1. Li3P7 [R3m]: r2SCANh atomic volume 20.8 Å3/atom
2. orthorhombic Sr4Ir5Sn3 [Amm2], NM calculation: r²SCAN calculated density 10.43 g/cm^3, crystal binding energy relative to isolated atoms 4.78 eV atom⁻¹, density of states at the Fermi energy 0.57 per eV per atom
3. V2(BO3)(CO3) [P2/c]: r²SCAN ΔHf -2.25 eV atom⁻¹
4. orthorhombic Th(SO4)(SeO3) [Pmn21]: r²SCAN calculated density 4.01 g/cm^3, energy relative to competing phases 28 meV atom⁻¹, crystal binding energy relative to isolated atoms 5.23 eV atom⁻¹
5. rhombohedral Hf2WB6 [R-3m]: GGA-PBE total magnetic moment per atom 0.00 μB per atom
6. orthorhombic CaRh2BeB2 [Cmmm]: GGA-PBE calculated band gap 0.00 eV
7. CsTaO3 [Pm-3m]: r2SCAN+rVV10 atomic volume 13.8 Å3/atom
8. hexagonal MnCoAs [P-62m]: r²SCAN ΔHf -0.28 eV atom⁻¹
9. rhombohedral Ti2CO [R-3m]: GGA-PBE ΔHf -1.76 eV atom⁻¹
10. Pt2ZrIn [Fm-3m]: GGA-PBE shear modulus G 23 GPa, modulus of elasticity 67 GPa
11. YCuSe2 [C2/m]: HSE06 calculated band gap 2.10 eV
12. cubic LiEuF3 [Pm-3m]: r2SCAN+rVV10 total magnetic moment per atom 1.40 μB per atom
13. La2SnS5 [Pbam]: r²SCAN calculated density 5.07 g/cm^3, energy relative to competing phases -12 meV atom⁻¹, crystal binding energy relative to isolated atoms 5.02 eV atom⁻¹
14. cubic rubidium nickel trichloride (RbNiCl3) [Pm-3m]: GGA-PBE ΔHf -1.17 eV atom⁻¹
15. trigonal Eu2O2S [P-3m1]: the free ion's multiplets 300 K effective moment of the f-block ion in the free-ion limit 3.1 μ_B
16. orthorhombic CsThBr3ClF [Pnma]: r2SCAN+rVV10 total magnetic moment per atom 0.00 μB per atom